Simulation summary

* CoFe (No. 221), ε_[111] = -1%, uniaxial: WC computed E_g 0.00 eV [measured: unstrained CoFe (phase not stated): band gap 0 eV (metallic, no gap)]
* Mo₂O₈Zr (No. 164), under biaxial strain of -1.5% in the (0001) plane: HSE06@PBE computed E_g 4.91 eV
* rutile F₂Mg (No. 136), under biaxial strain of +2% in the (001) plane, other dimensions fixed: PW91 computed E_g 6.69 eV [measured: unstrained F2Mg (P42/mnm): band gap 12.2 eV]
* BGaP₂ (No. 160), under biaxial strain of -1.6% in the (0001) plane: r2SCAN+D3(BJ) computed E_g 0.46 eV